SnGeSi6 [Pmm2, #25] (+3% shear strain between [010] and [001]) was studied in r2SCAN (remark: without LO-TO splitting), where its highest Γ-point phonon frequency equals 489 cm^-1.